First-principles data

crystal; system; functional; remark; IR band intensity per simulation cell (sum over both field directions parallel to the surface) [km/mol]
β-Si3N4(0001) with 6.0 NH2 and 6.0 NH per nm²; "band of the bend of NH bonded to Mo and N (mixed with the rock of NH2 bonded to N; the higher in wavenumber of 2 such; one mode per cell) at the reacting site after the step N-MoF5* + N2H4 → N-MoF4(NHNH2)* + HF (earlier: MoF6 binds at N-H and loses F as HF; one surface proton had also moved), 1.5 nm² cell"; PBEsol; "not checked against measurements; the product may have lower forms; rough, from few k-points"; 0.6